{"compound": "amorphous HfO2 with 6.7 OH/nm²", "system": "reaction HfCl4 → HfCl3* + Cl* at a full inhibitor layer of 1-hexyne (bound by BuCCH + OH* → C6H9* + H2O; 5.0 per nm²), less one molecule per cell,, cell footprint 1.19 nm²", "method": "r²SCAN+rVV10", "remark": "not checked against measurements; one patch of a glass that a learned potential made; the top may be a constrained point on the way into the layer", "saddle-point energy relative to the isolated reactants [eV]": -0.24, "ΔE_TS, inhibited minus uninhibited surface, each at its best site [eV]": 2.03}
{"compound": "clean TiN(100) surface", "system": "reaction [C2H5S]* + Ru(EtCp)2 → EtCp* + [C2H5S]Ru(EtCp) (Ru(EtCp)2 = bis(ethylcyclopentadienyl)ruthenium) at a full inhibitor layer of diethyl disulfide (bound by Et2S2 → 2 C2H5S*; 2.8 per nm²), less one molecule per cell,, cell footprint 1.78 nm²", "method": "r²SCAN+rVV10", "remark": "not checked against measurements", "reaction energy including product desorption, relative to the separated reactants [eV]": 2.08}
{"compound": "NH2-covered SiO2(101) in the α-cristobalite phase with an areal density of 4.9 NH2/nm²", "system": "reaction N-H* + Hf(MeCp)2Me(OMe) → N-Hf(MeCp)2(OMe)* + CH4 (Hf(MeCp)2Me(OMe) = methoxo(methyl)bis(methylcyclopentadienyl)hafnium), cell footprint 1.63 nm²", "method": "rev-vdW-DF2//r²SCAN+rVV10", "remark": "r2SCAN+rVV10 missed its lab check on barriers; the slab has a lower form; the surface is metastable, as it has a lower form", "transition-state energy relative to the adsorbed state [eV]": 1.36, "saddle-point energy relative to the isolated reactants [eV]": 0.55}